First-principles data

With DFT-HSE06, we obtain for mercury substituting for aluminum in α-Al₂O₃ (space group R3̄c, No. 167) (charge +2, spin 1/2, about C1 symmetry, nucleus: O with 3 Al at 1.93 to 2.11 Å and 1 Hg at 2.05 Å, 2.68 Å from the atom with the most spin) a smallest-magnitude principal value of the ¹⁷O hyperfine tensor of 2.38 MHz, an intermediate-magnitude principal value of the ¹⁷O hyperfine tensor of 2.50 MHz, a largest-magnitude principal value of the ¹⁷O hyperfine tensor of -30.7 MHz and a core correction A_1c to the ¹⁷O Fermi-contact hyperfine coupling of 8.91 MHz.
With HSE06 ΔSCF on r2SCAN+rVV10 geometries, we obtain for a surface Hf atom (bonded to 3 O, 4 F and H; 2.2 Å below the adsorbate-free surface's top heavy atom) beside intact adsorbed SiH3(NiPr2) on fluorinated (1̄11) face of monoclinic-phase HfO₂ carrying 18.3 fluorine atoms per square nanometer (surface coverage 0.76 nm⁻²) (remark: its lab check passed, but had no case like this; the surface is metastable, as it has a lower form; its calibration, in a metal, may not carry over; a bond of the surface opens; less sure, as electrons probably drifted into a level that the hole pulls down; less sure for a transition metal in a compound) a Hf 4f7/2 BE (vs. E_vac of the adsorbate-free surface, one-point calibration to experiment) of 24.56 eV.
With DD-RSH-CAM, we obtain for magnesium substituting for antimony in BiSbTe₃ (space group P2/m, No. 10) (ordered alloy) a distance between Mg and its nearest neighbor Te in the -1 charge state of 2.93 Å and a Δr(Mg) from the lattice site, q = -1 of 0.05 Å.
Calculations on a carbon substitutional complexed with a sulfur substitutional in diamond-cubic Ge (space group Fd3̄m, No. 227) (overall spin moment 1 μB when the defect charge is +1, 0 μB when it is 0) with HISS + one-dimensional multiphonon theory with HSE06 coupling (remark: other routes probably dominate; such values missed their lab check badly, and real capture can be far faster) yield an electron capture cross-section σ_n at 300 K via direct multiphonon emission, defect charge q = +1 before capture of 1.8e-17 cm².
With ωB97X-V, we obtain for the transition state for the oxidative addition reaction Ru(C₆H₆) + CH₄ → RuH(C₆H₆)(CH₃) in the gas phase (elementary reaction 1 of 2 in the spin-singlet route) (remark: spin-contaminated) an imaginary frequency ν‡ (absolute value) of 158 cm-1, a sum of Hirshfeld atomic charges Σq over the fragment from reactant 1 of -0.03 e and an absolute value of the total spin population summed over the first reactant's atoms of 0.00.
With HSE06 ΔSCF on HSE06+D3(BJ) geometries, we obtain for an Al atom (bonded to 4 O at 1.71 to 1.86 Å; 1.7 Å from the defect's centre; 1.9 Å into the amorphous Al2O3 from the interface) at an O dangling bond (backed by two Al) (charge -1; 1.6 Å into the amorphous Al2O3 from the interface) in a stack of 1L MoS₂ covered by amorphous Al₂O₃ (remark: atoms' shifts narrowly missed their lab check; one small model of the interface; the frozen core made Al's shifts 12% off in test molecules) an E_B(Al 2p, with defect) − E_B(Al 2p, same atom without defect) of -1.47 eV.
Calculations on gaseous HfMe4 (name: tetramethylhafnium) with binary-encounter-Bethe (BEB) theory on G0W0 levels//ωB97X-D3(BJ) (remark: not checked against measurements) yield a total ionization cross section at an incident electron energy of 10 eV of 0.148 Å², a total ionization cross section at an incident electron energy of 12 eV of 1.16 Å², a total ionization cross section at an incident electron energy of 15 eV of 3.47 Å², a total ionization cross section at an incident electron energy of 20 eV of 8.03 Å², a total ionization cross section at an incident electron energy of 30 eV of 14.0 Å² and a total ionization cross section at an incident electron energy of 50 eV of 18.2 Å².
With harmonic transition-state theory on RPBE//rev-vdW-DF2, we obtain for the surface reaction of adsorbed Si₂H₆ with adsorbed I, giving adsorbed SiH₃SiH₂ and HI, on Si-terminated tetragonal MoSi₂(112) carrying 5.6 pre-adsorbed I per nm² (supercell area of 1.24 nm²) (remark: the surface itself rearranges; the layer rearranges into a higher form than its reference, and a lower one may exist; the search may have missed a lower arrangement of the layer) a log10 of the forward rate constant in site⁻¹ s⁻¹ at 200 °C and unit coverages of -8.3, a log10 of the forward rate constant in site⁻¹ s⁻¹ at 300 °C and unit coverages of -4.8, a log10 of the forward rate constant in site⁻¹ s⁻¹ at 400 °C and unit coverages of -2.3 and a log10 of the reverse rate constant in s⁻¹ at 300 °C, per site at unit coverages of -1.1.